Calculations on rhombohedral As2Ga3In2P3 (space group R3m) (+0.5% biaxial strain parallel to (11-20)) with HSE03 yield a calculated minimum vertical band gap of 0.682 eV, an E_strained − E_unstrained of 0.564 meV per atom and a mean in-plane stress (negative in compression) of 0.761 GPa. With WC, we obtain for cubic C6K2RuTi (space group Fm-3m) a formation enthalpy of 1.56 eV per atom.